Calculated properties

3C-SiC (space group F-43m), Nb on C's site, charge +1, Nb relaxed off the site by PBEsol (partly with r2SCAN force constants) + T-matrix (remark: not checked against measurements; the defect's scattering is probably a little low; a charged defect's resonance can depend on the cell's size; from a small supercell, whose images affect the defect strongly) => minimum resonant phonon-scattering frequency, sharp or broad, from the phase shifts δ(ω) 3.8 THz
AlN, Al-site Ir (IrAl), defect charge -1, spin magnetic moment 3 μ$_B$ by HSE06 (partly with r2SCAN force constants) + T-matrix (remark: not checked against measurements; the defect's scattering is probably a little low; a charged defect's resonance can depend on the cell's size; leaves out scattering by the defect's spin or reorientation) => minimum resonant phonon-scattering frequency, sharp or broad, from the phase shifts δ(ω) 2.0 THz